| compound | symmetry | method | remark | result |
|---|---|---|---|---|
| MnCu5Ga2 | P4/mmm | r2SCAN | - | Ga 4p electron count per atom (filled states) 3.0; normalized first moment of the occupied Ga 4p projected density of states about EF -3.84 eV |
| tetragonal Ni8P | I4/mmm, No. 139 | r2SCAN | - | average volume per atom 10.4 Å3/atom |
| orthorhombic PdY2Ge | Amm2, No. 38 | r2SCAN | - | average volume per atom 22.9 Å3/atom |
| rhombohedral Cr2S3O12 | R-3, No. 148 | r2SCAN+U | - | average Bader charge of Cr 2.03 e; average Bader charge of S 4.15 e; average Bader charge of O -1.38 e |
| monoclinic ULiRb2S4 | P2/m, No. 10 | r2SCAN+rVV10 shifted to the HSE06 gap | - | static index of refraction (electronic only) 2.18; ε∞ 4.73; index of refraction n for 589 nm light 2.30; optical birefringence (λ → ∞) 0.241; optical birefringence at 589 nm 0.311; direct absorption edge (α = 1 μm⁻¹) 2.70 eV |
| tetragonal AuCs5Br4 | I4/mmm, No. 139 | r2SCAN+rVV10 | - | Cs–Au nearest-neighbor distance 3.59 Å; Cs–Br nearest-neighbor distance 3.59 Å |
| monoclinic YTbSm2N4 | P2/m, No. 10 | r2SCAN | 4f levels left out | distance to the convex hull 7 meV atom⁻¹; theoretical density 8.11 g/cc |
| monoclinic ordered Hf0.5Zr0.5O2 | P2_1, No. 4 | r2SCAN | - | hole effective mass at 2° from the c* axis 1.2 m_e; mh* (∥ b) 2.7 m_e; valence-band hole effective mass at an angle of 2° to a 7.6 m_e |
| hexagonal Zn3Ni2Sc | P6/mmm, No. 191 | r2SCAN | - | shear modulus 58.0 GPa; Young's modulus 151 GPa; Poisson's ratio (μ) 0.30; theoretical density 7.03 g/cc; bulk modulus 128 GPa; universal anisotropy index A^U 0.05 |
| minrecordite (CaZnC2O6) | - | HSE06 | - | theoretical band gap 6.18 eV |
| tetragonal ScBa2O4 | I4/mmm, No. 139 | r2SCAN | - | ε2^inter(0.5 eV) 6.6; ε2^inter(0.75 eV) 7.6; ε2^inter(1 eV) 4.5; ε2^inter(1.25 eV) 2.8; ε2^inter(1.5 eV) 4.0; ε2^inter(2 eV) 0.40 |
| monoclinic TiCrSe3 | P2_1/m, No. 11 | r2SCAN | - | magnitude of e²qQ/h at the Ti site 18.6 MHz; highest pure quadrupole resonance frequency of titanium 3.90 MHz |